Simulation summary

Q: What does GGA-PBEsol give for Bi₅As₄Te (space group #71)?
A: The energy of formation is -0.01 eV/atom.

Q: What does r²SCAN give for Ta3SnO8 (space group P2) (remark: doubtful: two programs disagree under PBEsol)?
A: The extinction coefficient at 193 nm is 1.664.

Q: What does HSE give for wolframite-type MgWO4 (space group P2/c) (-0.5% uniaxial strain along [010]) (remark: doubtful: two programs disagree under PBEsol)?
A: The hole mass (harmonic mean over directions) is 2.316 m_e.

Task: estimate the GGA-PBEsol result for GaSiGe₂C₃N (space group #6).
Answer: mean electron mass 0.36 m_e

Q: What does r²SCAN+D3(BJ) give for TaSe₂ (space group #42) (-2% equibiaxial strain in (010))?
A: The longest distance from Se to its first shell of neighbours is 2.576 Å and the strain normal to the (010) plane is 0.483 %.

Q: What does GGA-PBEsol give for SnTa₄C₂As (space group #187) (+2.4% equibiaxial strain in (0001))?
A: The calculated band gap is 0.00 eV.

Task: estimate the r²SCAN+rVV10 result for ScPbIO6 (space group P312).
Answer: calculated band gap 2.34 eV

Task: estimate the PET-OMAD-S (machine-learned potential) result for Hf5TiRh8In2 (space group P2/m) (+1.2% biaxial strain in the (100) plane).
Answer: energy relative to the unstrained cell 3.632 meV/atom and mean in-plane stress, positive in tension 2.875 GPa

Task: estimate the PBEsol+DMFT result for FeTiSb (space group #186).
Answer: largest lasting moment of a d shell in the paramagnet 0.682 μB, largest instantaneous moment of a d shell 1.824 μB and mass enhancement of the quasiparticles 1.685

Q: What does r²SCAN+SOC give for MoTi₂Ge₆ (space group #21) (+0.5% equibiaxial strain in (001))?
A: The density of states within about 0.2 eV of the Fermi level is 0.311 states/eV per atom, the energy relative to the unstrained cell is 0.759 meV/atom and the mean in-plane stress, positive in tension is 1.527 GPa.

Task: estimate the GGA-PBEsol result for AlGa₄As₂Sb₃ (space group #44).
Answer: lowest optical phonon at the zone centre (negative if imaginary) 47.67 cm⁻¹

Task: estimate the LAK result for Rh₃TiCa₂ (space group #166).
Answer: density of states within about 0.2 eV of the Fermi level 0.701 states/eV per atom

Q: What does GGA-PBEsol give for Eu (space group #194)?
A: The bulk modulus is 16 GPa.
As measured, Eu (Im-3m) has a bulk modulus of 8.3 GPa.

Q: What does MACE-MPA-0 (machine-learned potential) give for Pd₄NiSe (space group #12)?
A: The energy of formation is -0.04 eV/atom.

Task: estimate the WC result for Ti₄CaSrO₁₀ (space group #1) (keeping the SrCaGe₄O₁₀ lattice).
Answer: calculated smallest direct gap 2.958 eV

Task: estimate the MACE-MPA-0 (machine-learned potential) result for OsK₃S₄ (space group #139) (remark: doubtful: it relaxed to a cell whose proportions differ from the given one's by over 8%; without LO-TO splitting).
Answer: top optical phonon 388 cm-1